Computed values

- perovskite SrTiO3 with 1 Zr for Ti in 4 formula units, (110) film at 0% biaxial strain, space group P1, pseudocubic axes a ≤ b: LDA (remark: the same calculation in PBEsol on the r2SCAN+rVV10 structure missed its lab check; for one orientation of the dopants) optical permittivity along a 5.67, optical permittivity along b 5.68, optical permittivity along c 5.64
- a-InZnO (In:Zn = 2:1), In atom (neighbours O at 2.12, 2.15, 2.19, 2.20 and 2.25 Å; nearest metal In at 3.17 Å; 4.87 Å from the defect) at an O vacancy (charge +1; the missing O was bonded to 3 In; nearest metals In at 1.9 Å, In at 2.1 Å, In at 2.2 Å, Zn at 3.5 Å and Zn at 3.6 Å): HSE06 on r2SCAN geometries (remark: not checked against measurements; a learned potential made the glass; the structure isn't a minimum in HSE06; it may ionize in a larger cell; this method's Ga and In couplings were 30 to 70% too small in two measured radicals; the isotropic part lacks core polarization; this form is never the stable one in HSE06) isotropic ¹¹⁵In hyperfine coupling 89.5 MHz, principal ¹¹⁵In hyperfine value (smallest in size) 87.7 MHz, principal ¹¹⁵In hyperfine value (middle in size) 88.0 MHz, principal ¹¹⁵In hyperfine value (largest in size) 93.0 MHz
- AlN (wurtzite), Sb content 16.7% of cation sites, stress-free, Al₄₀Sb₈N₄₈ SQS supercell, one configuration: r²SCAN (remark: the same calculation in r2SCAN+rVV10 missed its lab check) electromechanical coupling kt² 1.3 %
- cleavage of chlorine from surface-bound SiCl₃OCH(CH₃)₂, with SiCl₂OCH(CH₃)₂ and Cl both staying adsorbed, on C54-TiSi₂(111) terminated by silicon: rev-vdW-DF2 Si-Cl distance in the transition state (breaking bond) 2.30 Å, magnitude of the transition state's imaginary frequency (rigid slab) 64 cm-1, net Bader charge on the adsorbate in the transition state -0.38 e, zero-point correction to the forward barrier -0.03 eV
- bare W(110), MoCl5 adsorbed, 1.13 nm² cell: transition-state theory on rev-vdW-DF2//r2SCAN+rVV10 (remark: this method missed its lab check on desorption; a lower, reacted state exists; its electronic state is in doubt) Arrhenius activation energy of molecular desorption (250 °C) 6.08 eV, log10 of the rate constant of molecular desorption in s⁻¹ (150 °C) -54.2, log10 of the rate constant of molecular desorption in s⁻¹ (250 °C) -40.3, log10 of the rate constant of molecular desorption in s⁻¹ (350 °C) -31.0, log10 of the rate constant of molecular desorption in s⁻¹ (450 °C) -24.2
- OH-terminated α-cristobalite SiO₂(101) bearing 4.9 single Si–OH groups per square nanometer, Sn atom (in C6H17N3Sn; bonded to 3 N, and to O of the surface) of the adsorbed product of the step O-Sn(NMe2)3* + H → O-Sn(NMe2)2(NMeCH2)* + H2 (earlier: Sn(NMe2)4 binds at O-H and loses NMe2 as HNMe2), surface concentration Γ = 0.61 nm⁻²: r2SCAN ΔSCF on r2SCAN+rVV10 geometries (remark: not checked against measurements; the product may have lower forms) initial-state part of the Sn 3d5/2 shift (relative to Sn bonded to 4 N in gaseous Sn(NMe2)4) 1.78 eV
- a-InZnO (In:Zn = 1:3), Zn atom (bonded to 4 O; 2.40 Å from the defect) at an O vacancy (charge 0; the missing O was bonded to 1 In and 3 Zn; nearest metals Zn at 1.7 Å, In at 1.9 Å, Zn at 2.1 Å, Zn at 2.4 Å and Zn at 3.2 Å): HSE06 on r2SCAN geometries (remark: such values missed their lab check; a learned potential made the glass; it may ionize in a larger cell; the sign means little, as η is near 1) quadrupole coupling C_Q of ⁶⁷Zn -27.3 MHz
- a free-standing (001) film of 2 cation layers cut from polar orthorhombic (Pca21) ZrO2, polar axis c, with 1 × (OH⁻ added on the positive face and H⁺ added on the negative face) per 27 Å² cell: r2SCAN on r2SCAN+rVV10 geometries (remark: not checked against measurements; it may have no barrier to the lower form; sensitive to the arrangement of H; only metastable) vacuum level at the polarization's positive face minus that at its negative face 0.28 eV
- gas-phase DI channel e⁻ + SeO₂Cl → 2e⁻ + SeOCl⁺ + O: r2SCAN-D4//ωB97X-D3(BJ) (remark: not checked against measurements) thermochemical threshold energy at 0 K 12.22 eV
- monoclinic HfO2 (P21/c), N on O's site next to Si on Hf's site, charge -1, at a 4-fold site of O, C1 symmetry, local vibrational mode: the highest of 2, mainly a stretch of O-Si: RPBE at r2SCAN's lattice (remark: its lab check passed, but had no case like this) harmonic wavenumber 836 cm-1
- clean Mo(110) vs. amorphous SiO₂ with 4.1 OH/nm², initial uptake of MoCl5 after the inhibitor 1-hexyne (100 Pa; a layer with a one-molecule gap in each cell wherever it stays), 10 Pa precursor partial pressure: transition-state theory on r2SCAN+rVV10 (no better than guessing on published processes) (remark: this method missed its lab check on sticking probabilities; first steps on ideal surfaces, not a film's selectivity; one patch of a glass that a learned potential made; the slab has a lower form; this approach missed its lab check on selectivity; uptake on Mo(110) is rough; uptake on SiO2 may be too low) log10 of the uptake rate on Mo(110) over that on SiO2 (250 °C) 1.0
- Heusler MgNi₂In: RPBE (remark: not checked against measurements) Fermi surface area summed over both spins 38.8 Å⁻², mean Fermi velocity 6.32 ×10⁵ m/s, density of states at the Fermi level 0.610 states/(eV atom)
- bridged organosilica glass (SiCOH) with 25% CH₂ and 75% O bridges (simulated as Si₃₂C₁₆O₄₈H₃₂), reaction Si-O + H2O → Si-OH + H-O of one molecule with one Si-O bond, site selected as typical, Si–O distance 1.64 Å, first shell of 2 O and 2 C for the attacked Si and 2 Si for the leaving O, Si–O–Si = 131°: PBE0-D3(BJ) on r2SCAN+rVV10 geometries (remark: the glass is a bond-switching model; the highest of 2 saddles) calculated gap of the cell at Γ (at the transition state) 6.89 eV
- β-Si3N4(0001) with 6.0 NH2 and 6.0 NH per nm², reaction N-H* + Hf(NMe2)4 → N-Hf(NMe2)3* + HNMe2 (first ligand exchange), 1.50 nm² cell: rev-vdW-DF2//r2SCAN+rVV10 (remark: not checked against measurements) adsorption energy before reaction (negative if bound) -0.75 eV, reaction energy (from the separated reactants to the separated products) -0.46 eV, reaction energy (from the separated reactants to the adsorbed products, before desorption) -0.48 eV, desorption energy of the gaseous product 0.02 eV
- Si (Fd-3m) with B on 3.12% of the Si sites (1.5×10²¹ cm⁻³), periodic array of neutral dopants, at the undoped r2SCAN lattice, no spin-orbit coupling: HSE06 on r2SCAN geometries (remark: not checked against measurements) shift of the valence band edge on doping (aligned at the host's cores) 0.186 eV, spectral weight kept by the valence band edge 99 %, share of the valence band edge on B 4.3 %, shift of the conduction band edge on doping (aligned at the host's cores) 0.134 eV, spectral weight kept by the conduction band edge 99 %, share of the conduction band edge on B 1.2 %
- scandium-doped tetragonal Hf₀.₅Zr₀.₅O₂ (space group P42/nmc) with Sc on 12.5% of its cation sites and compensating vacancies on 3.12% of its O sites, stress-free, Hf₁₄Zr₁₄Sc₄O₆₂ SQS supercell, one configuration: HSE06 on r2SCAN+rVV10 geometries (remark: the same calculation in r2SCAN+rVV10 missed its lab check) energy relative to the polar Pca21 phase 9.6 meV per formula unit